Computed values

Calculations on C in place of O with additional H near the interface of amorphous SiO₂ atop amorphous InGaZnO₄ in model 2 (6.6 Å into the a-InGaZnO₄ from interface 1) with DFT-r2SCAN (remark: one site in one model; the passivant doesn't stay bonded at the defect; its depth differs with its charge; this method missed its lab check) yield a relaxed O-H bond length, charge +7 of 1.002 angstrom, an oxygen–hydrogen harmonic stretching wavenumber, charge state +7 of 2993 cm⁻¹, an anharmonic O–H stretching frequency, charge state +7 of 2557 cm⁻¹, a harmonic O–D stretching frequency, charge state +7 of 2179 cm⁻¹ and an anharmonic O–D stretching-mode wavenumber (q = +7) of 1957 cm⁻¹. Calculations on the Y_{Ge}-Y_{Ge} associate in α-quartz germanium(IV) oxide (charge -1, spin 1/2, about C1 symmetry, nucleus: Y with 6 O at 2.10 to 2.91 Å, part of the defect, 6.58 Å from the atom with the most spin) with DD-PBE0 on HSE06 geometries (remark: this charge is never the stable one) yield an atomic spin population (Voronoi partitioning) of 0.000 electrons. With PBEsol on HSE06 geometries, we obtain for Tc_{Ti} in antiferrodistortive strontium titanium trioxide (charge -1, spin 1, about C2h symmetry, nucleus: Ti with 6 O at 1.87 to 2.00 Å, 3.88 Å from the atom with the most spin, mean of 2 alike) (remark: not checked against measurements; some of the distortion may be the host's own) a quadrupole coupling constant eQV_zz/h for titanium-47 of -11.6 MHz. With PBEsol ΔSCF on r²SCAN+rVV10 geometries, we obtain for an F atom (in F3W; bonded to W) of the adsorbed product of the step WF4* → WF3* + F* (earlier: WF6 dissociates at its bond to F, then the fragment gives F to the face) on pristine tungsten (110) substrate (adsorbate coverage of 0.88 per nm²) (remark: not checked against measurements; the product may have lower forms) a F 1s binding energy shift relative to F bonded to W in gas-phase WF₆ (work function of the adsorbate-free surface added) of -4.90 eV. Calculations on one Hf atom on free-standing monolayer h-BN with a 21.8° tilt boundary of pentagons and heptagons, with N-N bonds (where it lands from below) with r²SCAN+rVV10 yield a Bader partial charge of hafnium of 0.68 e, a Hirshfeld spin moment of Hf of 0.11 μB, a N↑ − N↓ of 0.0 μB, a minimum Hf–B distance of 2.32 angstrom and a minimum Hf–N distance of 2.33 angstrom. With RPBE//r²SCAN+rVV10, we obtain for the etch reaction SrF2(s) + Hdmae(g) → SrF(dmae)(g) + HF(g) (dmae = 2-dimethylaminoethoxide) of bulk SrF2 (Fm-3m) (remark: only r2SCAN+rVV10 has a lab check's verdict) an energy change of the overall reaction per etched atom of 3.80 eV. With DFT-r2SCAN, we obtain for the recoil ejection of Cl from the surface of initially clean Mo(110) surface with Cl at a coverage of 7.2 × 10¹⁴ cm⁻² (0.84 nm² slab at 0 K, outermost Cl launched along the outward normal, 3 bonds to substrate Mo) a mean Cl–Mo anchoring bond length, pre-kick of 2.57 angstrom, a pre-recoil Bader charge QB of the Cl that receives the kick of -0.57 e and a mean Bader charge ⟨q_Mo⟩ of its bonding partners before the recoil of 0.26 e. Calculations on an O atom (bonded to 2 Hf at 2.00 to 2.20 Å and 1 Ta at 2.02 Å; 3.7 Å from the defect's centre; 1.8 Å into the monoclinic HfO2(001) from the electrode's outer plane) at Al on Hf's site (3.2 Å into the monoclinic HfO2(001) from the electrode's outer plane) in a stack of monoclinic HfO2(001) between TaN(001) electrodes with PBEsol ΔSCF on r²SCAN geometries (remark: atoms' shifts narrowly missed their lab check; one small model of the interface; the stack has a lower, rebuilt form; includes a wider rearrangement of the stack; atoms move off their sites; the oxide's binding energies are probably too high) yield an O 1s core-electron binding energy (CEBE) from the Fermi level, with one-line calibration to experiment of 531.06 eV. Calculations on an In atom (bonded to 6 O at 2.12 to 2.19 Å) in amorphous In-Ga oxide (In:Ga = 3:1) (defect-free, quenched sample 6) with LAK on r²SCAN geometries (remark: such values missed their lab check, which had only other elements; a learned potential made the glass) yield a quadrupole coupling constant C_Q of ¹¹⁵In of 98 MHz. Calculations on the band of the Mo-O stretch of O bonded to Mo and Si (mixed with the Si-O stretch of O bonded to Mo and Si; one mode per cell) at the reacting site before the step O-MoCl4* + SiH4 → O-MoHCl3* + SiH3Cl (earlier: MoCl5 binds at O-H and loses Cl as HCl) on hydroxylated (101) face of α-cristobalite SiO₂ with 4.9 OH nm⁻² present as single silanols (supercell cross-section 1.6 nm²) with rev-vdW-DF2 yield a mean length of the bonds involved in the stretch of 1.803 angstrom. Calculations on brittle cleavage along a (111) sheet of Ag solutes occupying Cu lattice sites in copper (Cu) (Fm3̄m) (1 Ag per 9 primitive in-plane unit cells (planar density 2.01 × 10¹⁴ cm⁻²), electrically neutral cell, fracture plane between layers initially 2.06 Å apart) with PBEsol on rescaled r²SCAN geometries (remark: not checked against measurements) yield a relaxed W_sep (total for the two surfaces) of 3.12 J m-2. With optB88-vdW//rev-vdW-DF2, we obtain for Ta(CH₃)₃Cl₂* → Ta(CH₂)(CH₃)₂Cl₂* + H* over Al-terminated Al₃Ta(110) in the presence of 3.6 CH₃CH(CH₂)CH₃ per nm² (cell cross-section 1.4 nm^2) (remark: the same calculation in rev-vdW-DF2 missed its lab check on clean surfaces' barriers; the layer rearranges into a higher form than its reference, and a lower one may exist; it binds differently on the clean surface) a coverage-induced shift of the transition-state energy from its clean-surface value, both relative to the gas phase of 0.93 eV. With DFT-PBEsol, we obtain for bromine at the coincidence interface joining Cu(111) to bcc Ta(110) (areal solute density 1/0.78 nm⁻², commensurate 14:10 surface cells, θ = 10.2°, ε(Ta) = 3.1%, -2.7%) (remark: the same calculation in r2SCAN missed its lab check; an idealized interface, with no sites tried inside the Ta; the conductor would break within itself first) an effect of solute on work of separation, per solute atom, Rice-Wang (positive = cohesion-enhancing, negative = embrittling), Ta-side fracture surface carrying the solute of -4.34 eV. Calculations on Hf–N bond scission in HfF₃-NH₂ (oxidized Hf nitride surface cluster) by aqueous HF in the presence of H₃O⁺ (1 M pre-complexed etchant, +3 explicit H2O, new metal-ligand bond forms first) with ωB97M-V/C-PCM//B3LYP-D4 (remark: this method missed its lab check; includes the metal's uptake of water; the metal may hold too few waters) yield a ΔG of the reactant complex vs. separated reactants (25 °C) of -203.4 kJ mol⁻¹, an activation free energy ΔG‡ from the isolated reactants to TS1 at 25 °C (H transfer with formation of the Hf-F bond) of -193.8 kJ mol⁻¹, a Gibbs free energy of the intermediate (bond intact, new non-water ligand on the metal) relative to the separated reactants at 25 °C of -222.8 kJ mol⁻¹, a Gibbs energy change from the separated reactants to transition state 2 (Hf–N bond scission accompanied by 2 hydrogen transfers) at 25 °C of -167.4 kJ mol⁻¹ and a Gibbs free energy of the product complex relative to the separated reactants at 25 °C of -281.1 kJ mol⁻¹. With optB86b-vdW on r²SCAN geometries, we obtain for rhenium diffusion via vacancies in vanadium(III) nitride (VN) (P6̄m2) (substituting for V, as a complex with a vacant V site) (remark: not checked against measurements) a vacancy–solute binding energy, positive for attraction of 0.50 eV. With HISS, we obtain for an O vacancy with added NH near the interface of SiO2 on the polar faces of GaN (0.7 Å into the amorphous SiO2 from interface 1, the Ga face, (0001), of GaN against SiO2) (remark: one site in one model; not checked against measurements) an Eb (positive if bound) relative to an isolated NH radical at fixed charge +2 of 2.90 eV, an Eb (positive if bound) relative to an isolated NH radical at fixed charge +1 of 5.06 eV, an Eb (positive if bound) relative to an isolated NH radical at fixed charge 0 of 6.37 eV, an Eb (positive = bound) vs. free NH radical, EF = E_VBM of GaN of 2.90 eV, a ΔEb (positive if bound) vs. free •NH, EF = (E_VBM + E_CBM)/2 of GaN of 5.97 eV and an energy released on binding a free NH radical, EF at the CBM of GaN of 6.19 eV. With harmonic transition-state theory on RPBE//rev-vdW-DF2, we obtain for Rh(Me-amd)(CO)₂* → Rh(CH₃NC(CH₃)NCH₂)(CO)₂* + H* on Rh(111) with 11.4 Al nm⁻² preadsorbed (1.57 nm² cell, Me-amd: N,N'-dimethylacetamidinate) (remark: the surface itself rearranges; the layer rearranges into a higher form than its reference, and a lower one may exist; an adsorbed state may be short-lived; it may split as it lands; the layer has a lower arrangement that the search missed; the search may have missed a lower arrangement of the layer; may be too fast, as any rise to the separated fragments isn't counted) a log10 of the forward rate coefficient in s⁻¹ at 200 °C of 4.4, a log10 of the forward rate coefficient in s⁻¹ at 300 °C of 5.8 and a log10 of the forward rate coefficient in s⁻¹ at 400 °C of 6.9. Calculations on wurtzite GaN with Ca on 16.7% of the cation sites and Hf on 16.7% of the cation sites ((0001) film at -2% biaxial strain, one quasi-random Ga32Ca8Hf8N48 cell, uniform polarization reversal through the layered hexagonal structure) with r²SCAN+rVV10 (remark: this method missed its lab check; real films switch at far lower fields) yield an intrinsic Ec from the steepest slope of the path (forward) of 32.3 MV/cm and an intrinsic coercive field from the maximum slope of the switching path, backward of 38.0 MV/cm. Calculations on the silicon nitride wet-etch step in which aqueous H₃O⁺ breaks the Si-N bond of the model cluster Si(NH₂)₃-NH₂ by acid hydrolysis (associative pathway, 4 additional explicit waters, etchant concentration 1 mol/L) with PBE0-D3(BJ)/SMD//B3LYP-D4 (remark: this method missed its lab check; the change with temperature is unreliable; ωB97M-V's Si-N barriers are far below those from measured etch rates) yield a per-bond log10 TST rate (rate in s⁻¹) for 1 M etchant at T = 80 °C of 7.3 and a per-bond log10 TST rate (rate in s⁻¹) for 1 M etchant at T = 160 °C of 8.7. With HSE06-D3(BJ)//r²SCAN+rVV10, we obtain for the reaction O-H* + SiH2(NMe2)2 → O-SiH2(NMe2)* + HNMe2 (first ligand exchange) on hydroxylated α-Al₂O₃(0001), with 15.3 bridging OH per nm² (slab area 1.37 nm² per cell) (remark: r2SCAN+rVV10 missed its lab check on barriers) an E_act (adsorbed reactants → TS) of 0.59 eV, an ETS relative to the separated reactants of -0.16 eV, a back-reaction barrier from the surface-bound products of 1.24 eV and a largest energy rise from any state to any later state along the reaction coordinate, including product desorption of 0.68 eV. With rev-vdW-DF2, we obtain for a single Sn adatom on bare NiSi(010), in the setting Pnma, whose b is the shortest axis (remark: the same calculation in r2SCAN+rVV10 missed its lab check on metal adatoms; probably depends on the cell's size; the thin slab distorts; the surface is metastable, as it has a lower form) an adsorption energy relative to the free atom (negative = bound) of -4.188 eV. With DFT-r2SCAN, we obtain for interstitial F in amorphous InGaZnO4 of low density (4.75 g/cm³) (at a site where it rests at charge -1 as a fluoride ion, with F bonded to In at 2.14 Å, In at 2.22 Å, Fermi level at the conduction band minimum, against ½F2) (remark: a learned potential made the glass; not checked against measurements; one site in one model) a defect formation energy, q = -1 of -3.37 eV. With harmonic transition-state theory on RPBE//rev-vdW-DF2, we obtain for the dissociation of adsorbed SiH₃Cl into adsorbed SiH₃ and Cl on Br-covered, Si-terminated tetragonal MoSi₂(112) (6.5 Br nm⁻²) (cell cross-section 1.24 nm^2) (remark: the layer has a lower arrangement that the search missed; the barrier may be too high, as the path starts above the reactants' lowest state; the surface itself rearranges; the layer rearranges into a higher form than its reference, and a lower one may exist) a log10 of the reactive sticking coefficient at 300 °C, neglecting site blocking by the layer of -30.8. With DFT-r2SCAN, we obtain for a Ge dangling bond back-bonded to three Ge atoms near the Al₂O₃/Ge(001) interface (0.7 Å into the Ge from interface 1, the upper (001) face of Ge against Al2O3, total charge 0, reaction: Ge-H + H′2 → Ge-H′ + HH′) (remark: one path at one site in one model; an end point may not be fully relaxed; the path dips below its start; not checked against measurements) an E(initial) w.r.t. isolated passivated site (q = 0) + gas-phase H₂ of 0.09 eV. With r²SCAN+rVV10 on rev-vdW-DF2 geometries, we obtain for an ordered monolayer of the phosphonic acid C8H19O3P (R-PO(OH)2 → RPO3H* + H*, R = octyl, H* on a surface anion) on bare (001) surface of the monoclinic polymorph of ZrO₂ (packing density 2.48 molecules/nm², 2 per supercell) (remark: this kind of calculation missed its lab check; such changes were mostly too negative; the surface may rebuild to a lower form; protons moved, so the layer isn't quite the equation's product; includes a rearrangement of the surface) a ΔΦ (vacuum level shift, no band bending) of -1.73 eV. Calculations on the Sr_{Hf}-V_{O} associate in monoclinic hafnium(IV) oxide (P2₁/c) (lowest-energy configuration for each charge state) with DD-r²SCAN (remark: not checked against measurements) yield a V_rel (q = -1, EF = VBM) of 8.7 Å^3 and a relaxation volume in charge state -1 with the Fermi level at the conduction band minimum of 7.4 Å^3. Calculations on a Zn atom (bonded to 4 O at 1.97 to 2.06 Å) in a-Ga-Zn-O (cation ratio Ga:Zn = 5:1) (pristine structure from quench run 3) with LAK on r²SCAN geometries (remark: such values missed their lab check; a learned potential made the glass) yield a ⁶⁷Zn NMR quadrupolar coupling parameter C_Q of -17.6 MHz. With HSE06 on r²SCAN geometries, we obtain for an In atom (bonded to 6 O; 3.77 Å from the defect) at an O vacancy with one H 2.1 Å away (charge -1; as H on metal; the missing O was bonded to 3 Ga; the metals nearest to the vacant site are Ga at 1.7 Å, In at 1.7 Å, Ga at 2.7 Å, Ga at 3.3 Å and Ga at 3.4 Å) in amorphous In-Ga oxide (In:Ga = 1:1) (remark: such values missed their lab check, which had only other elements; a learned potential made the glass; metals trap two of the electrons, and in HSE06 such forms are almost never as stable as charge +1; includes a lasting rearrangement of the glass) a quadrupole coupling constant C_Q of ¹¹⁵In of 107 MHz. With DFT-r2SCAN, we obtain for a Ga atom (bonded to 5 O; 3.71 Å from the defect) at an O vacancy with one H 2.4 Å away (charge -1; as H on metal; the missing O was bonded to 4 Ga; the metals nearest to the vacant site are Ga at 1.2 Å, Ga at 1.5 Å, Ga at 3.2 Å, Ga at 3.4 Å and Ga at 3.4 Å) in Ga₂O₃ in the amorphous state (remark: not checked against measurements; a learned potential made the glass; metals trap two of the electrons; without the cell's charged background, about 0.2 eV higher per unit of positive charge; with the core hole its sign may differ) an initial-state chemical shift of the Ga 1s binding energy from its mean in the defect-free film of -0.50 eV and an initial-state contribution to the Ga 1s binding energy shift, referenced to the same atom with no defect present of -0.30 eV. Calculations on a surface Ru atom (bonded to 6 Al and 4 Ru, and to Mg of the adsorbate; level with the adsorbate-free surface's top heavy atom; one of 2 alike) beside intact adsorbed MgCp2 on bare RuAl(110) (coverage 1.00 per nm²) with r²SCAN ΔSCF on r²SCAN+rVV10 geometries (remark: its lab check passed, but had no case like this; partly dissociated, with a bond stretched by over 18%; at best metastable, as a reacted form is lower) yield a Ru 3d5/2 core-level shift with respect to the substrate line of -0.11 eV, a ΔBE_initial(Ru 3d5/2) vs. substrate peak of -0.03 eV and a Ru 3d5/2 final-state shift vs. the substrate line of -0.08 eV. With DD-PBE0 on HSE06 geometries, we obtain for the Al_{Hf}-F_{O} associate in ordered Hf₀.₅Zr₀.₅O₂ (Pc) (polar orthorhombic phase, Hf and Zr in alternate (001) planes, charge +1, spin 1/2, on the O site with 2 Hf and 1 Zr at a mean 2.11 Å, about C1 symmetry, nucleus: Hf with 7 O at 2.01 to 2.46 Å, 2.46 Å from the atom with the most spin) (remark: a lower, rearranged state exists) an atomic spin population (Voronoi partitioning) of -0.007 electrons. With DFT-PBEsol, we obtain for one Pt adatom at the A step of Ru(0001), the step with a square microfacet (remark: the same calculation in r2SCAN+rVV10 missed its lab check on metal adatoms) an adsorption energy at the base of the step, with respect to an isolated atom (negative means binding) of -7.005 eV.